formula, space group, case, functional, result
Gd₂GeO₅, P2₁/c, -, HSE06, theoretical bandgap 5.63 eV
WNiBe, Pnma, "(012) surface, no spin", r²SCAN, surface energy per unit area 3.44 J m⁻²
FeLuMn₂O₉Sr₂, P2₁/c, -, r2SCAN+U, elastic shear modulus 96 GPa; E-modulus 245 GPa
FeGeNb, P6̄2m, "double counting: fixed, bands: pbesol, kelvin: 600", PBEsol+DMFT at 600 K with a fixed double counting, "magnetic-ion character at the poorer band edge in DMFT, set to 0 if gapless or if a wide band determines the gap 0.00 %"
Ba₃Bi₄, C2/m, without spin polarization, r²SCAN, atomic volume 40.2 A^3/atom
CoI₂O₉, P3̄c1, -, r2SCAN+U, magnetization M 0.00 Bohr magnetons per atom
LiTi2Fe2Rh4Ge3, P-3m1, -, PBEsol, formation energy from the elements -0.65 eV per atom
Cu₂LaO₄Sr, Pmma, -, HSE06, magnetization M 0.00 Bohr magnetons per atom
rubidium cyanate (RbOCN), Pbcm, (100) surface plane, r2SCAN+rVV10, ionization energy 6.24 eV
InN₂TiW, P4mm, -, r²SCAN, magnetization M 0.00 Bohr magnetons per atom
IO₆RuSr₂, P4/nmm, -, r²SCAN, ρ 5.23 g/cm^3; formation energy ΔEcp relative to the most competing phases 297 meV atom⁻¹; crystal binding energy relative to isolated atoms 4.41 eV per atom; Fermi-level density of states 0.09 per eV per atom
As₂S₅Si, P1̄, -, r2SCAN+rVV10, atomic volume 23.9 A^3/atom